{"compound": "4H-SiC", "system": "Cu dopant on a Si site (CuSi), 4H, Si(h) site, neutral charge state, 3 unpaired electrons, directionally averaged", "method": "PBEsol (partly with r2SCAN force constants) + T-matrix and Boltzmann transport", "remark": "the same calculation in r2SCAN missed its lab check; leaves out scattering by the defect's spin or reorientation; from a small supercell, whose images affect the defect strongly", "lattice thermal conductivity at room temperature for a defect concentration of 1 × 10¹⁷ cm⁻³ [W m⁻¹ K⁻¹]": 423, "300 K lattice thermal conductivity at a defect density of 1E18 cm-3 [W m⁻¹ K⁻¹]": 403, "lattice thermal conductivity (LTC) with 1 × 10^19 defects/cm^3 at room temperature [W m⁻¹ K⁻¹]": 326, "κph (T = 300 K, N_def = 1 × 10²⁰ cm⁻³) [W m⁻¹ K⁻¹]": 186}
{"compound": "ZnInGaO4", "space_group": "R3m", "system": "ordered model", "method": "PBEsol (partly with r2SCAN force constants) + Boltzmann transport (3- and 4-phonon and isotope scattering)", "remark": "not checked against measurements; the real, disordered material conducts heat much less well", "phonon thermal conductivity normal to the c-axis at room temperature [W m⁻¹ K⁻¹]": 25.6, "lattice thermal conductivity along the c axis at room temperature [W m⁻¹ K⁻¹]": 18.6}
{"compound": "α-Al2O3", "system": "Bi dopant on an Al site, isotropic average, with 1e20 neutral defects per cm³", "method": "PBEsol (partly with r2SCAN force constants) + T-matrix and Boltzmann transport", "remark": "the same calculation in r2SCAN missed its lab check; may not be converged in the phonon mesh", "phonon thermal conductivity at room temperature with mean free paths limited to 20 nm by boundary scattering [W m⁻¹ K⁻¹]": 10.1, "phonon thermal conductivity at room temperature with mean free paths limited to 100 nm by boundary scattering [W m⁻¹ K⁻¹]": 14.7, "phonon thermal conductivity at room temperature with mean free paths limited to 1000 nm by boundary scattering [W m⁻¹ K⁻¹]": 19.5}
{"compound": "GaN", "system": "Co dopant on a Ga site (CoGa), q = -1, S = 3/2, without phonon–carrier scattering, n_def = 1×10²⁰ cm⁻³", "method": "PBEsol (partly with r2SCAN force constants) + T-matrix and Boltzmann transport", "remark": "the same calculation in r2SCAN missed its lab check on dopants that give free carriers; the defect's scattering is probably a little low; leaves out scattering by the defect's spin or reorientation", "phonon thermal conductivity normal to the c-axis at room temperature [W m⁻¹ K⁻¹]": 170, "lattice thermal conductivity along the c axis at room temperature [W m⁻¹ K⁻¹]": 170}
{"compound": "Si", "system": "Ru at a substitutional site (RuSi), charge-neutral", "method": "r2SCAN + T-matrix and Boltzmann transport", "remark": "this method missed its lab check", "lattice thermal conductivity at room temperature for a defect concentration of 1 × 10¹⁷ cm⁻³ [W m⁻¹ K⁻¹]": 164, "300 K lattice thermal conductivity at a defect density of 1E18 cm-3 [W m⁻¹ K⁻¹]": 160, "lattice thermal conductivity (LTC) with 1 × 10^19 defects/cm^3 at room temperature [W m⁻¹ K⁻¹]": 137, "κph (T = 300 K, N_def = 1 × 10²⁰ cm⁻³) [W m⁻¹ K⁻¹]": 80.0, "phonon heat conductivity for 1 × 10²¹ defects per cubic centimeter at room temperature [W m⁻¹ K⁻¹]": 28.6}
{"compound": "C", "space_group": "Fd-3m, no. 227", "system": "F at a substitutional site (FC), defect charge +2, spin moment 1 μB, phonon-electron scattering not included", "method": "r2SCAN + T-matrix and Boltzmann transport", "remark": "this method missed its lab check on dopants that give free carriers; leaves out scattering by the defect's spin or reorientation", "lattice thermal conductivity at room temperature for a defect concentration of 1 × 10¹⁷ cm⁻³ [W m⁻¹ K⁻¹]": 2320, "300 K lattice thermal conductivity at a defect density of 1E18 cm-3 [W m⁻¹ K⁻¹]": 2190, "lattice thermal conductivity (LTC) with 1 × 10^19 defects/cm^3 at room temperature [W m⁻¹ K⁻¹]": 1560, "κph (T = 300 K, N_def = 1 × 10²⁰ cm⁻³) [W m⁻¹ K⁻¹]": 634}
{"compound": "β-Ga2O3", "space_group": "C2/m", "system": "S on O's site, threefold (two octahedral Ga neighbors) O site, neutral, averaged over directions", "method": "HSE06 (partly with r2SCAN force constants) + T-matrix and Boltzmann transport", "remark": "the same calculation in r2SCAN missed its lab check", "lattice thermal conductivity at room temperature for a defect concentration of 1 × 10¹⁷ cm⁻³ [W m⁻¹ K⁻¹]": 16.2, "300 K lattice thermal conductivity at a defect density of 1E18 cm-3 [W m⁻¹ K⁻¹]": 16.2, "lattice thermal conductivity (LTC) with 1 × 10^19 defects/cm^3 at room temperature [W m⁻¹ K⁻¹]": 16.1, "κph (T = 300 K, N_def = 1 × 10²⁰ cm⁻³) [W m⁻¹ K⁻¹]": 15.2, "phonon heat conductivity for 1 × 10²¹ defects per cubic centimeter at room temperature [W m⁻¹ K⁻¹]": 11.1}
{"compound": "AlN", "system": "Ca dopant on an Al site (CaAl), defect charge -1, conc. 1E20 cm-3, w/o free-carrier scattering, directional avg.", "method": "r2SCAN + T-matrix and Boltzmann transport", "remark": "this method missed its lab check on dopants that give free carriers", "κL (300 K, defect mass perturbation only) [W m⁻¹ K⁻¹]": 297}
{"compound": "wurtzite ZnO", "space_group": "P63mc", "system": "H on O's site, charge +1, no free-carrier scattering, averaged over directions", "method": "HSE06 (partly with r2SCAN force constants) + T-matrix and Boltzmann transport", "remark": "the same calculation in r2SCAN missed its lab check on dopants that give free carriers; the defect's scattering is probably a little low; rough, as an atom is too loosely held to be harmonic", "lattice thermal conductivity at room temperature for a defect concentration of 1 × 10¹⁷ cm⁻³ [W m⁻¹ K⁻¹]": 54.1, "300 K lattice thermal conductivity at a defect density of 1E18 cm-3 [W m⁻¹ K⁻¹]": 53.2, "lattice thermal conductivity (LTC) with 1 × 10^19 defects/cm^3 at room temperature [W m⁻¹ K⁻¹]": 47.2, "κph (T = 300 K, N_def = 1 × 10²⁰ cm⁻³) [W m⁻¹ K⁻¹]": 28.9, "phonon heat conductivity for 1 × 10²¹ defects per cubic centimeter at room temperature [W m⁻¹ K⁻¹]": 10.8}
{"compound": "MgO", "system": "Au dopant on a Mg site (AuMg), -1 charge state, excluding phonon scattering by free carriers", "method": "r2SCAN + T-matrix and Boltzmann transport", "remark": "this method missed its lab check on dopants that give free carriers; the defect's scattering is probably a little low; may not be converged in the phonon mesh", "lattice thermal conductivity at room temperature for a defect concentration of 1 × 10¹⁷ cm⁻³ [W m⁻¹ K⁻¹]": 53.7, "300 K lattice thermal conductivity at a defect density of 1E18 cm-3 [W m⁻¹ K⁻¹]": 53.4, "lattice thermal conductivity (LTC) with 1 × 10^19 defects/cm^3 at room temperature [W m⁻¹ K⁻¹]": 50.6, "κph (T = 300 K, N_def = 1 × 10²⁰ cm⁻³) [W m⁻¹ K⁻¹]": 36.4, "phonon heat conductivity for 1 × 10²¹ defects per cubic centimeter at room temperature [W m⁻¹ K⁻¹]": 13.1}
{"compound": "bixbyite In2O3", "system": "F dopant on an O site (FO), +1 charge state, excluding phonon scattering by free carriers", "method": "r2SCAN + T-matrix and Boltzmann transport", "remark": "this method missed its lab check on dopants that give free carriers; the defect's scattering is probably a little low; the change in the bonds probably reaches beyond the atoms calculated", "lattice thermal conductivity at room temperature for a defect concentration of 1 × 10¹⁷ cm⁻³ [W m⁻¹ K⁻¹]": 13.4, "300 K lattice thermal conductivity at a defect density of 1E18 cm-3 [W m⁻¹ K⁻¹]": 13.4, "lattice thermal conductivity (LTC) with 1 × 10^19 defects/cm^3 at room temperature [W m⁻¹ K⁻¹]": 13.4, "κph (T = 300 K, N_def = 1 × 10²⁰ cm⁻³) [W m⁻¹ K⁻¹]": 13.1, "phonon heat conductivity for 1 × 10²¹ defects per cubic centimeter at room temperature [W m⁻¹ K⁻¹]": 11.1}
{"compound": "zinc-blende BP", "space_group": "F-43m", "system": "La on B's site, neutral, La relaxed off the site", "method": "PBEsol (partly with r2SCAN force constants) + T-matrix and Boltzmann transport", "remark": "the same calculation in r2SCAN missed its lab check; rough, as it's largely extrapolated to long waves; from a small supercell, whose images affect the defect strongly; the force constants are rough", "phonon heat conductivity for 1 × 10²¹ defects per cubic centimeter at room temperature [W m⁻¹ K⁻¹]": 19.5}